{"formula": "Fe2ScSbS5", "sg": "C2/m", "xc": "r²SCAN+rVV10", "magnetic moment per atom [μB/atom]": 0.00}
{"formula": "Cr2CoGa", "sg": "F-43m", "xc": "r2SCAN meta-GGA", "magnetic moment per atom [μB/atom]": 0.03}
{"formula": "Li7O2", "sg": "P-3m1", "xc": "r2SCAN meta-GGA", "remark": "the magnetic order is undecided", "magnetic moment per atom [μB/atom]": 0.04}
{"formula": "Bi2FeO5", "sg": "P21", "xc": "r²SCAN+U+rVV10", "magnetic moment per atom [μB/atom]": 0.00}
{"formula": "Li2HgZnI4", "sg": "I-42m", "xc": "r2SCAN meta-GGA", "magnetic moment per atom [μB/atom]": 0.00}
{"formula": "K2MgH4", "sg": "I4/mmm", "xc": "r2SCAN meta-GGA", "magnetic moment per atom [μB/atom]": 0.00}
{"formula": "Mg3SbP", "sg": "Pba2", "xc": "HSE06+D3", "magnetic moment per atom [μB/atom]": 0.00}
{"formula": "SrCrCoPdP3", "sg": "Pc", "xc": "r2SCAN meta-GGA", "remark": "the magnetic order is undecided", "magnetic moment per atom [μB/atom]": 0.29}